First-principles data

Task: estimate the DFT-PBEsol result for Zn substituting for Si in B20 MnSi in P213 (12.5% Zn).
Answer: lattice constant a 4.501 Å, mean distance from the doped site to its 13 nearest neighbours 2.596 Å and change in volume per atom 1.966 %